Computed values

At the r2SCAN level, a neutral Pb vacancy (site 1 of 2) in MgPb3S4 (R-3m) (32-atom cell) shows an average outward breathing displacement of the defect's nearest neighbours of 0.089 Å and a greatest distance moved by any host atom of 0.104 Å. According to PBEsol, a neutral Li interstitial in MnO$_{2}$ (manganese dioxide) (Pnnm) (24-atom cell) has an average DOS within approximately ±0.4 eV of the Fermi level of 0.234 states/eV per atom, a total spin moment per cell of 0.044 μB and a maximum atom-resolved spin moment of 2.277 μB.